MoS6W2, sheet | r²SCAN | electron affinity 4.16 eV
BiGeSbTe4 (No. 160), sheet, 1-layer-thick film | HSE06@PBE | theoretical band gap 1.23 eV [measured: bulk BiGeSbTe4 (trigonal, R-3m): band gap = 0.2 eV]
O2Si (No. 5), point defect Ga(Si) (site 3 of 3), 1 out of 8 | GGA-PBE | net spin moment of the cell 1 μB | largest spin moment on one atom 0.159 μB
MoNiP2 (No. 164), +0.8% biaxial strain in the (0001) plane, indexed on the ordered cell | GGA-PBEsol | density of states within about 0.4 eV of the Fermi level 0.326 states/eV per atom
CaCo2P2 (No. 139) | LDA | net magnetic moment 0.22 μB per atom
MoS8W3 (No. 160), sheet, thickness of 2 layers | r2SCAN+D3(BJ) | hole mass (harmonic mean over directions) 0.976 m_e
GeN4Si2 (No. 11), neutral point defect Cu(i), calculated in a cell of 28 atoms | GGA-PBEsol | theoretical widest gap near the Fermi level 1.879 eV | theoretical gap between filled and empty levels 0.000 eV
As2PbSe2Te2 (No. 166), sheet, 1-layer-thick film | rVV10 | theoretical smallest direct gap 0.945 eV
Ba4Cd3O4Se4Zn (No. 6) | MACE-MPA-0 (machine-learned potential) | highest zone-centre vibration of the computed cell 447.5 cm⁻¹
Br8TaY (No. 3) | PET-OMat-S+D3(BJ) (machine-learned potential) | volume 32.6 Å³ per atom
cubic perovskite BaMoO3 (No. 221), point defect N(O), x_N = 16.7% | GGA-PBEsol | density of states within about 0.4 eV of the Fermi level 0.330 states/eV per atom
FeNi (No. 166), (11-20) surface, thickness t = 3.8 Å | r²SCAN | density of states within about 0.2 eV of the Fermi level 0.763 states/eV per atom | spin polarisation near the Fermi level -53.95 % | largest spin moment on one atom 3.122 μB
Ca3S2Se (No. 187), (11-20) surface, thickness t = 10.0 Å | GGA-PBEsol | ionization potential 4.43 eV
Cd5HgS6 (No. 156), point defect Sb(S) (site 1 of 6), 1 out of 18 | LDA (remark: doubtful: it includes the strain energy of another functional's geometry) | substitution energy 2.69 eV
SiTi (No. 65), (100) surface, thickness t = 7.3 Å | vdW-DF-cx (remark: doubtful: it includes the strain energy of another functional's geometry) | surface energy 1.98 J/m²
GeO16Si6Sn (No. 5) | r²SCAN (remark: doubtful: it includes the strain energy of another functional's geometry) | formation energy -2.59 eV per atom